We ran WC on Au5Sn (space group R32) (+0.75% uniaxial strain along [0001]) and found that its N(E) within ~0.2 eV of E_F is 0.279 states/eV per atom.